## the gas-phase ion-pair formation e⁻ + CoCl2(OH2) → CoCl2⁻ + H2O⁺ + e⁻
PBE0-D3(BJ)//ωB97X-D3(BJ) results
remark: not checked against measurements
thermochemical onset at 0 K: 10.67 eV

## Ag in place of one Al atom 5.4 Å below the Al-terminated Al3Ti(110) surface
BEEF-vdW on rescaled rev-vdW-DF2 geometries results
remark: the same calculation in rev-vdW-DF2 missed its lab check on pure metals
substitution energy of Ag for Al relative to bulk Ag and bulk Al: 1.20 eV

## reaction SiCl2(OSiH3)(g) → SiCl(OSiH3)(g) + Cl(g)
B2GP-PLYP-D3(BJ)//ωB97X-D3(BJ) results
remark: not checked against measurements
bond strength (BDE, 0 K): 2.77 eV

## a free-standing (001) film of 5 cation layers cut from α-PbO2-type (Pbcn) SnO2, indexed on a 4.7 × 5.7 × 5.2 Å cell, bare
r2SCAN+rVV10 results
remark: not checked against measurements; the k-mesh can miss a band edge
χ (bulk CBM, two-surface average): 6.14 eV

## reaction SiCl2I2(g) → SiCl2I(g) + I(g)
r2SCAN-D4//ωB97X-D3(BJ) results
remark: not checked against measurements
bond strength (BDE, 0 K): 2.85 eV

## the gas-phase reaction Rh(C5Me5)(cod) → Rh(C5Me5) + cod, cod: 1,5-cyclooctadiene
a collision-limit estimate on ωB97M(2)//PBE0-D3(BJ) results
remark: not checked against measurements
maximum possible log10 k∞ at 200 °C, k∞ in s⁻¹: -25.4
maximum possible log10 k∞ at 300 °C, k∞ in s⁻¹: -17.2
maximum possible log10 k∞ at 400 °C, k∞ in s⁻¹: -11.6

## pseudomorphic Re on Cu(110)
PBEsol results
remark: the same calculation in r2SCAN+rVV10 missed its lab check on wetting
wetting energy per atom for monolayer 1 (relative to unstrained bulk metal, negative if wetting is favorable): 2.14 eV
per-atom energy of added monolayer 2 with the unstrained bulk metal as zero: -0.13 eV
per-atom energy of added monolayer 3 with the unstrained bulk metal as zero: 0.79 eV
surface energy change Δγ at 1 ML, with the film metal referenced to its bulk: 3.82 J m-2
Eb per atom at 1 ML vs. free atoms (positive = bound): 6.64 eV
energy change per atom on swapping the first monolayer with the substrate's outermost layer: -0.92 eV

## gas-phase reaction TaI5 + H2S → TaI4(SH) + HI
ωB97M(2)//PBE0-D3(BJ) results
remark: not checked against measurements
reaction enthalpy ΔHr at T = 298 K: 20.3 kJ/mol

## amorphous Si3N4 with 4.3 NH2 and 4.3 NH per nm², HfCl4 adsorbed on a full inhibitor layer of dichlorodimethylsilane (bound by SiMe2Cl2 + H* → SiC2H6Cl* + HCl; 2.6 per nm²), 1.16 nm² cell
rev-vdW-DF2//r2SCAN+rVV10 results
remark: not checked against measurements; one patch of a glass that a learned potential made; the slab has a lower form
energy of molecular adsorption, with negative values meaning bound: -0.52 eV

## gas-phase ion-pair formation e⁻ + Rh(NH2)(chd) → Rh(NH2)⁻ + chd⁺ + e⁻, chd: 1,3-cyclohexadiene
r2SCAN-D4//ωB97X-D3(BJ) results
remark: not checked against measurements; the double hybrid and the other functionals disagree
thermochemical onset at 0 K: 10.12 eV

## cubic indium phosphide (F-43m), under a constant hydrostatic pressure of 4 GPa, in tension along [111], other stresses relaxed, stress and strain counted from the hydrostatic state
r2SCAN results
ε_trans along [1-10] at ε_axial = +1%: -0.3 %
ε_trans along [1-10] at ε_axial = +2.5%: -0.7 %
ε_trans along [1-10] at ε_axial = +5%: -1.3 %
ε_trans along [1-10] at ε_axial = +7.5%: -1.8 %
ε_trans along [1-10] at ε_axial = +10%: -2.2 %
ε_trans along [1-10] at ε_axial = +12.5%: -2.6 %

## aqueous-phase [ZnF2(OH)(H2O)]−, tetrahedral, singlet
ωB97M-V/SMD//B3LYP-D4 with no outer waters results
lowest Zn–F WBI: 0.16
greatest Wiberg index W(Zn–F): 0.17
Zn–hydroxido Wiberg BO: 0.24
zinc–water Wiberg bond order (WBO): 0.10

## the gas-phase protolysis Pt(CH2CHCH2)2 + HCOOH → Pt(CH2CHCH2)(HCOO) + CH3CHCH2
ωB97M-V//ωB97X-D3(BJ) results
κ_Eckart (highest TS, 100 °C): 2.8
κ_Eckart (highest TS, 200 °C): 1.9
κ_Eckart (highest TS, 300 °C): 1.5
κ_Eckart (highest TS, 400 °C): 1.4

## an isolated pair of neutral He and Zr atoms, lowest electronic state found, relative to the separate atoms
scalar-relativistic r2SCAN results
remark: not checked against measurements; r2SCAN's free Zr atom has a configuration that isn't the lowest in CCSD(T)
interatomic potential energy U(r) at r = 2 Å: 0.206 eV
interatomic potential energy U(r) at r = 2.2 Å: 0.103 eV
interatomic potential energy U(r) at r = 2.4 Å: 0.067 eV

## Si(111) with a monolayer of H (one on each outermost Si atom), etch step (*Si)SiH2(OH) + HCl(g) → *SiH + SiH2Cl(OH)(g) (HCl breaking the last Si-Si back bond), 1.15 nm² cell
r2SCAN+rVV10 results
remark: its k-points omit Γ, so the gap may be too wide
vacuum-aligned lowest unoccupied level of the product slab, free of gaseous products: -3.62 eV

## amorphous InGaZnO4 of low density (5.53 g/cm³), O atom (bonded to 1 In, 1 Ga and 1 Zn at 1.85 to 2.17 Å), defect-free, quenched sample 1
r2SCAN with semicore states results
remark: such values missed their lab check; a learned potential made the glass
¹⁷O NMR quadrupolar coupling parameter C_Q: 3.81 MHz

## 2H-tungsten diselenide (P63/mmc), Au_i
r2SCAN+rVV10 with HSE06 band edges results
remark: a lower state may be missing; spin-orbit coupling matters here, and is left out; less sure for a partly filled d or f shell; a charge may not be stable
(0/+) charge transition level above the VBM: 1.07 eV
(0/+) charge transition level below the CBM: 0.43 eV
(-/0) charge transition level above the VBM: 1.18 eV
(-/0) charge transition level below the CBM: 0.32 eV

## CH3N(CH2)CH2C(CH3)(O)O adsorbed on Cu(111)
RPBE//rev-vdW-DF2 results
remark: the same calculation in rev-vdW-DF2 missed its lab check
reaction energy of formation from gaseous CH4, NH3, H2O and H2: 8.59 eV

## cyclo[C(CH2CH3)(O)CHCHCHCH] adsorbed on Rh(211)
optB88-vdW//rev-vdW-DF2 results
remark: the same calculation in rev-vdW-DF2 missed its lab check
formation energy relative to CH4(g), H2O(g) and H2(g): 5.46 eV

## gas-phase dissociative ionization e⁻ + Ga(C5Me5)Me2 → GaMe2⁺ + C5Me5 + 2 e⁻
B2GP-PLYP-D3(BJ)//ωB97X-D3(BJ) results
remark: not checked against measurements
thermochemical onset at 0 K: 8.74 eV

## P42/nmc-phase ZrO2 whose cation sites are 3.12% Ta and whose anion sites are 1.56% N, stress-free, one quasi-random Zr31TaO63N cell
HSE06 results
remark: not checked against measurements
mean electronic dielectric constant: 4.80

## product complex of the gas-phase protolysis Pt(acac)2 + HI → Pt(acac)I + Hacac, singlet; Hacac: acetylacetone (enol), acac: acetylacetonate
ωB97X-D3(BJ) results
Pt-O bond length (bond that breaks during the reaction): 2.04 angstrom
bond order (Mayer) of the Pt–O bond broken on going from reactants to products: 0.44
H-I bond length (bond that breaks during the reaction): 4.23 angstrom
bond order (Mayer) of the H–I bond broken on going from reactants to products: 0.00
r(Pt–I) for the bond made in the reaction: 2.56 angstrom
Mayer bond order (MBO) of the Pt–I bond created during the reaction: 0.89

## zinc-blende ZnSe, Hf_Zn
DD-RSH-CAM results
luminescence band width at 300 K for capture of a hole by the defect with charge +1: 0.32 eV

## gas-phase reaction RhCp(CO)2 → Rh(CO)2 + Cp
a collision-limit estimate on PBE0-D3(BJ) with Lindemann falloff results
remark: not checked against measurements
log10 of an upper bound on the rate constant in s⁻¹ at 300 °C, in 100 Pa of N2: -12.6

## OH-terminated SiO2(101) (α-cristobalite, single silanols, 4.9 OH nm⁻²), etch step (*O)2SiF2 + CF4(g) → (*O)SiF3 + *OCF3 (CF4 breaking the Si-O back bond; once the site has reacted with 1 HF), 1.63 nm² cell
RPBE//r2SCAN+rVV10 results
remark: not checked against measurements
E_ads of the reactant (negative if bound): 0.19 eV
reaction energy from separated reactants to product: 1.26 eV
reaction energy at the most favourable site found (product relative to separated reactants): 0.98 eV

## Ge in place of one Rh atom 0.8 Å below the Si-terminated MnP-type RhSi(011) surface, axes b < a < c, Ge relaxes off the site
r2SCAN+rVV10 on rescaled rev-vdW-DF2 geometries results
remark: the same calculation in rev-vdW-DF2 missed its lab check on pure metals; metastable, as the impurity lies lower away from the site
substitution energy of Ge for Rh relative to bulk Ge and bulk Rh: 2.05 eV

## Ru(chd) adsorbed on Ru(10-11), chd: 1,3-cyclohexadiene
rev-vdW-DF2 results
shortest Ru_ads–Ru_surf distance: 2.33 angstrom
shortest interfacial C–Ru bond, adsorbate C to surface Ru: 2.17 angstrom
largest C-C bond length inside the adsorbate: 1.53 angstrom
adsorbate Ru–C bond length: 2.08 angstrom

## a-InZnO (In:Zn = 1:1), O atom (bonded to 3 In and 1 Zn at 2.03 to 2.38 Å), defect-free, quenched sample 3
r2SCAN results
remark: such values missed their lab check; a learned potential made the glass
¹⁷O NMR quadrupolar coupling parameter C_Q: 2.22 MHz
EFG asymmetry parameter η: 0.82

## vacuum-separated Hf0.5Zr0.5O2 (111) slab containing 5 cation planes and constructed from the non-centrosymmetric orthorhombic structure (space group Pca2_1), polar axis c, Hf and Zr in alternate planes, at +1.5% biaxial strain, with 1 × (OH⁻ added on the positive face and H⁺ added on the negative face) per 47 Å² cell
PBEsol on r2SCAN+rVV10 geometries results
remark: not checked against measurements
surface energy σ (mean of both faces, relative to the equally strained crystal and free H2O at 0 K): 1.05 J m-2
energy relative to the bulk monoclinic (P21/c) phase without strain and free H2O at 0 K: 380.8 meV per cation
ΔE_bulk of the parent crystal at the same strain vs. the strain-free m-phase (P21/c): 73.9 meV per cation
ΔE per surface charge pair added by H2O uptake, vs. the bare slab (negative if favorable): -1.857 eV

## gas-phase reaction SeH(NiPr2) → SeH + NiPr2
a collision-limit estimate on PBE0-D3(BJ) results
remark: not checked against measurements
maximum possible log10 k∞ at 200 °C, k∞ in s⁻¹: -2.2
maximum possible log10 k∞ at 300 °C, k∞ in s⁻¹: 1.3
maximum possible log10 k∞ at 400 °C, k∞ in s⁻¹: 3.8

## native oxide of Co metal (wurtzite CoO(0001) model, 5.7 bridging OH groups per nm²), reaction [C2H3O2]* + HfCl4 → Cl* + [C2H3O2]HfCl3* at a full inhibitor layer of acetic acid (bound by AcOH + OH* → C2H3O2* + H2O; 5.7 per nm²), 1.40 nm² cell
HSE06-D3(BJ)//r2SCAN+rVV10 results
remark: not checked against measurements; a higher saddle may lie on the way; an unconfirmed saddle
ETS − E(separated reactants): -0.40 eV
activation energy from the adsorbed state: 0.15 eV

## wurtzite ZnO containing 16.7 at.% beryllium relative to total cations, stress-free, one quasi-random Zn40Be8O48 cell
r2SCAN+rVV10 results
remark: not checked against measurements
c-axis longitudinal acoustic velocity with piezoelectric stiffening: 6.87 km s⁻¹